Calculated properties

According to LAK on r2SCAN geometries, an In atom (neighbours O at 2.08, 2.14, 2.16, 2.24, 2.26 and 2.29 Å; nearest metal Ga at 2.99 Å; 2.6 Å from the defect) at interstitial H (charge +1; as a hydroxyl; nearest metals In at 2.6 Å, In at 2.7 Å, In at 2.7 Å, Ga at 2.9 Å and In at 3.0 Å) in amorphous InGaZnO_x (In/Ga/Zn molar ratio 10/1/1) (remark: such values missed their lab check, which had only other elements; a learned potential made the glass) has a ¹¹⁵In NQCC (C_Q) of -257 MHz and an EFG asymmetry parameter η of 0.53.

According to scalar-relativistic Hartree-Fock, a single gas-phase pair of neutral K and Sc atoms (lowest electronic state found, relative to the separate atoms) (remark: not checked against measurements) has a potential energy of interaction with the atoms 0.5 Å apart of 885.3 eV, a potential energy of interaction with the atoms 0.6 Å apart of 538.5 eV, a potential energy of interaction with the atoms 0.7 Å apart of 340.0 eV, a potential energy of interaction with the atoms 0.8 Å apart of 212.0 eV, a potential energy of interaction with the atoms 0.9 Å apart of 137.2 eV and a potential energy of interaction with the atoms 1 Å apart of 94.81 eV.

According to LC-ωPBE-D3(BJ)/SMD//B3LYP-D4, the aqueous cleavage of the Si-O bond of Si(OSiH3)3-OH (a cluster model of SiO2) by HF2⁻ with NH4⁺ (3 further explicit waters, etchant at 1 mol/L, its parts already together, an alternative to the lowest path found, associative path) (remark: this method missed its lab check) has a Δ‡G at 25 °C (greatest increase from the reactants or any preceding local minimum) of 61.6 kJ mol⁻¹.

At the RPBE ΔSCF on r2SCAN+rVV10 geometries level, a surface Ru atom (bonded to 6 Al and 4 Ru, and to S and O of the adsorbate; 0.1 Å above the adsorbate-free surface's top heavy atom) beside reacted SOCl2 (split into OS (on Al and Ru) and 2 × Cl (on Al and Ru)) on bare, unpassivated (110) RuAl (coverage 1.00 per nm²) (remark: its lab check passed, but had no case like this; its calibration, in a metal, may not carry over; other products may be lower) shows a Ru 3d5/2 BE (vs. E_F, one-point calibration to experiment) of 279.06 eV.

According to detailed balance with unit sticking on RPBE//rev-vdW-DF2, CH3 adsorbed on Mo(110) (remark: the same calculation in rev-vdW-DF2 missed its lab check on binding energies) has a log10 of the rate constant for desorption in s⁻¹ at 200 °C of -4.3, a log10 of the rate constant for desorption in s⁻¹ at 300 °C of -0.7 and a log10 of the rate constant for desorption in s⁻¹ at 400 °C of 1.9.

According to r2SCAN+rVV10, one NO molecule in organosilicate glass (SiCOH) with CH2 as a quarter of its bridges (modelled as Si32C16O48H32) (at one cell's bottleneck, in a ring of 10 Si, 3 C and 7 O atoms, centred 1.62 Å from the nearest atom of the undisturbed glass, closest contact O to H 2.10 Å) (remark: the glass is a bond-switching model; the search can miss sites where the gas takes an electron or reacts) has a hop distance over the barrier of 6.7 Å, a maximum net displacement of a glass atom in the jump over the barrier of 0.2 Å, a ΔE‡ for that one hop from the shallower to the deeper site (coarser settings) of 0.61 eV and an E_m of that single hop from its lower-energy site (coarser settings) of 0.90 eV.

At the RPBE on r2SCAN geometries level, the Sc vacancy at the (111) superlattice intrinsic stacking fault (SISF) in Al3Sc (space group Pm-3m) (with a shift of 1/3[-1-12]) (remark: not checked against measurements) shows an E_seg at the site nearest the fault plane, negative for binding of -0.287 eV.

At the PBEsol ΔSCF on r2SCAN+rVV10 geometries level, a Cl atom (bonded to Al of the surface) of reacted HCl (split into Cl (on Al) and H (on O)) on amorphous Al2O3 with 7.2 OH per nm² (coverage 0.90 per nm²) (remark: not checked against measurements; one small patch, and a learned potential made the glass; the surface is metastable, as it has a lower form; other products may be lower) shows a Cl 2p3/2 BE shift (reference: Cl attached to H in HCl vapor) of -3.32 eV.

At the r2SCAN on r2SCAN+rVV10 geometries level, a C atom (in C6H6N; bonded to H and 2 C; one of 5 alike) of the adsorbed product of the step OH* + aniline → NHPh* + H2O on hydroxylated bixbyite In2O3(111) substrate with 3.4 × 10¹⁴ bridging OH groups/cm² (coverage 0.56 per nm²) (remark: the product may have lower forms) shows a C Bader charge (ground state) of -0.14 e, a Bader charge on core-ionised C, counting the hole's positive charge of -1.29 e, a Bader electron gain ΔN of the adsorbate in response to core ionization (overestimates the transferred charge) of 0.25 and a spread of initial-state C 1s binding-energy shifts over like sites (maximum minus minimum) of 0.52 eV.

According to a mean-field microkinetic model on RPBE//rev-vdW-DF2 (worse than guessing on published processes), thermal ALD of Ru on Ru(0001) from Ru(EtCp)(dmpd), then O2, then CH3OH (doses: 10 Pa for 2 s then 100 Pa for 10 s then 100 Pa for 10 s, with 5 s purges, dmpd: 2,4-dimethylpentadienyl) (remark: this model missed its lab check; the model has no sink for the precursor's carbon, so any that stays limits growth; no growth of Ru, with solid RuO2 favoured; that may be false, as this functional puts deposition too far uphill) has a net growth per cycle (GPC) of Ru at 100 °C of 0.00 atoms/nm², a net growth per cycle (GPC) of Ru at 200 °C of 0.00 atoms/nm² and a net growth per cycle (GPC) of Ru at 300 °C of -0.024 atoms/nm².

At the r2SCAN+rVV10//rev-vdW-DF2 level, Ti(cyclo[CCHCHCHCH])(CH3)2Cp adsorbed on Si-terminated C49-TiSi2(021) (axes a < c < b) (remark: the same calculation in rev-vdW-DF2 missed its lab check) shows a formation energy w.r.t. Ti(s) + CH4(g) + H2(g) of 11.71 eV.

At the r2SCAN with half a core hole level, an O atom (of a hydroxyl; neighbours Zn at 1.99 Å (which has 4 O), Zn at 2.04 Å (6 O), In at 2.15 Å (6 O); H at 1.007 Å; 1.01 Å from the defect) at interstitial H (charge +1; as a hydroxyl; nearest metals Zn at 2.3 Å, Zn at 2.3 Å, Zn at 2.6 Å, Zn at 2.6 Å and In at 2.8 Å) in a-InGaZnO4 (remark: such values missed their lab check; a learned potential made the glass) shows an O K-edge XAS onset shift vs. the same atom in the defect-free structure of 1.97 eV and an O K-edge XAS centroid shift vs. the same atom in the defect-free structure of 1.89 eV.

According to hybrid DFT (HSE06), Li2AuSn2 (space group I41/amd) (r2SCAN structure) has an average Fermi velocity of 9.35 ×10⁵ m/s.

According to HISS, interstitial H in amorphous In-Ga-Zn oxide (In:Ga:Zn = 5:1:3) (mean over samples) (remark: a learned potential made the glass; not checked against measurements; some of its traps are shallow in r2SCAN, and may ionise in a larger cell) has an energy of the conduction band minimum relative to the (+1/-1) transition level, between each charge state's most favourable site of -0.64 eV.

At the PBEsol + Landauer transport level, interstitial O solute at the asymmetric θ-CuAl2 grain boundary with boundary planes (-5 -3 4) and (-3 2 1) and misorientation angle 31° (site ranked 12 of 88 from the most stable by a learned potential, 0.91 solute atoms per nm²) (remark: the same calculation in r2SCAN missed its lab check on pure metals' clean boundaries) shows a segregation-induced change in GB specific resistance of 0.053 fΩ m², a resistance-area product of 0.985 fΩ m², an average electron reflection coefficient, incident from the (-5 -3 4) grain of 49.9 %, an average electron reflection coefficient, incident from the (-3 2 1) grain of 48.3 % and a specific Landauer conductance (per unit area) of 0.4985 ×10¹⁵ S/m².

At the HSE06//r2SCAN+rVV10 level, the reaction NH2(surface) + HF(g) → F(surface) + NH3(g) on AlN(10-10), with one NH2 on each top Al and one H on each top N, after replacing 2.2 NH2 per nm² by F (0.93 nm² cell) (remark: not checked against measurements) shows an average reaction energy from zero to this coverage of -1.48 eV and an avg. reaction energy, initial coverage 1.1 nm⁻², final coverage as stated of -1.49 eV.

At the ωB97M-V//ωB97X-D3(BJ) level, the gas-phase ion-pair formation e⁻ + Ge(SiCl3)Cl3 → Ge(SiCl3)Cl2⁺ + Cl⁻ + e⁻ (remark: not checked against measurements) shows an E_th (thermochemical, 0 K) of 7.97 eV.

At the transition-state theory with Eckart tunneling on CCSD(T)//ωB97X-D3(BJ) level, the gas-phase ligand exchange MoOF4 + AlH3 → MoH(O)F3 + AlH2F (remark: not checked against measurements; in ωB97M-V at 300 °C it's limited by collisions, so only an upper bound; overstated, as the saddle lies below the reactants; the pair may be trapped as a complex; its basis overbinds saddles with such heavy atoms, so the barrier is probably too low) shows a log10 of the high-pressure-limit rate constant (cm³ molecule⁻¹ s⁻¹) at 100 °C of -9.4, a log10 of the high-pressure-limit rate constant (cm³ molecule⁻¹ s⁻¹) at 200 °C of -9.3, a log10 of the high-pressure-limit rate constant (cm³ molecule⁻¹ s⁻¹) at 300 °C of -9.3 and a log10 of the high-pressure-limit rate constant (cm³ molecule⁻¹ s⁻¹) at 400 °C of -9.2.

According to hybrid DFT (HSE06), tantalum on the boron site in Al7BN8 (space group Cm) (an ordered alloy, with the pure elements as reservoirs) (remark: a hybrid suits this metal reservoir poorly; not checked against measurements) has a formation energy in the -2 charge state with the Fermi level at the valence band maximum of 10.81 eV.

According to RPBE on rescaled PBEsol geometries, cleavage through a sheet of Mo on Co sites in the (0001) plane of Co (space group P63/mmc) (4.78 Mo per nm² or 1 per 4 primitive cells of the plane, neutral cell, cut between atomic planes 1.98 Å apart) (remark: not checked against measurements) has a relaxed W_sep (total for the two surfaces) of 3.91 J/m².

According to RPBE, off-center N on Si's site in CaSi2 (space group R-3m) (the 6c Si site whose nearest neighbor is Si at 2.38 Å) (remark: not checked against measurements) has a formation energy above that of the most favorable N site, at the Ca-rich extreme where the formation energy of a native defect falls to zero of 0.45 eV, a formation energy above that of the most favorable N site, at the Si-rich extreme where the formation energy of a native defect falls to zero of 1.58 eV and a defect formation energy relative to the lowest-energy N site, with chemical potentials halfway between their extremes of 1.01 eV.

At the HSE06 ΔSCF on r2SCAN+rVV10 geometries level, a surface O atom (bonded to 2 Zr, and to Si of the adsorbate; 0.1 Å above the adsorbate-free surface's top heavy atom) beside reacted SiH2Cl2 (split into ClH2Si (on O and Zr) and Cl (on Zr)) on clean m-ZrO2(-111) (coverage 0.75 per nm²) (remark: its lab check passed, but had no case like this; other products may be lower) shows a binding energy E_b of the oxygen 1s level with respect to the vacuum level of the surface without adsorbates (calibrated to one measured line) of 536.42 eV and an O 1s CLS relative to the substrate component of 1.24 eV.

According to r2SCAN+rVV10, rutile TiO2 ((111) film clamped to the lattice of RuO2, space group C2/m, the ideal rutile cell's axes a ≤ b) (remark: this method missed its lab check; r2SCAN+rVV10 missed a lab check of how strain shifts anatase's soft mode; undoped rutile TiO2 comes out much too soft) has a polar soft-mode frequency ω_SM along a of 127 1/cm, a b-axis soft-mode frequency of 127 1/cm, a soft-mode frequency ω_s in the c direction of 63 1/cm, a soft-mode fraction of the ionic dielectric tensor component ε_ion,aa of 0.64, a soft-mode fraction of the ionic dielectric constant along b of 0.64 and a c-axis soft-mode contribution normalized to the c-axis ionic dielectric constant of 0.69.

At the scalar-relativistic PBE0 level, a single gas-phase pair of neutral B and Pt atoms (lowest electronic state found, relative to the separate atoms) (remark: not checked against measurements) shows a potential energy of interaction with the atoms 0.2 Å apart of 6189.8 eV, a potential energy of interaction with the atoms 0.25 Å apart of 3799.0 eV, a potential energy of interaction with the atoms 0.3 Å apart of 2491.9 eV, a potential energy of interaction with the atoms 0.35 Å apart of 1690.1 eV, a potential energy of interaction with the atoms 0.4 Å apart of 1175.1 eV and a potential energy of interaction with the atoms 0.45 Å apart of 838.5 eV.